First-principles data

HSE06 on r2SCAN geometries gives an O atom (bonded to 2 In and 1 Ga; 3.62 Å from the defect) at an O vacancy (charge +2; the missing O was bonded to 3 In; nearest metals In at 2.2 Å, In at 2.3 Å, In at 2.6 Å, Ga at 3.3 Å and Zn at 3.7 Å) in reduced-density amorphous InGaZnO₄ (ρ = 4.75 g cm⁻³) (remark: such values missed their lab check; a learned potential made the glass; includes a lasting rearrangement of the glass) a C_Q(¹⁷O) of 5.55 MHz.